Nb<sub>2</sub>Ag<sub>2</sub>Hg<sub>7</sub>Pb<sub>5</sub>S<sub>4</sub> (0001) surface in P-3m1, another cut by r²SCAN -> surface energy 0.36 J/m2
Zr<sub>3</sub>C<sub>2</sub>As<sub>2</sub> in P-3m1 by r²SCAN -> density 6.51 g/cm³, cohesive energy 6.24 eV/atom, states at Fermi level 0.40 per eV per atom